Calculated properties

short-circuited Ru(0001)/Hf0.5Zr0.5O2(111)/Ru(0001) capacitor with a polar Pca2_1 film, 6 cation planes thick, ordered alloy, hcp Ru strained to fit the film, abrupt single-domain model, polarization counted from cubic fluorite, with La in place of all the outermost cations and 1/2 O removed for each outermost cation at its top interface, polarized toward the top interface, at the interface that the polarization points away from / r²SCAN+rVV10 (remark: not checked against measurements) / number of contacts per unit area between film O and electrode Ru atoms 11.0 per nm² / shortest O(film)–Ru(electrode) distance 1.98 Å / mean interfacial bond length between film O and electrode Ru 2.18 Å / number of contacts per unit area between film Zr and electrode Ru atoms 17.7 per nm² / shortest Zr(film)–Ru(electrode) distance 2.97 Å / mean interfacial bond length between film Zr and electrode Ru 3.45 Å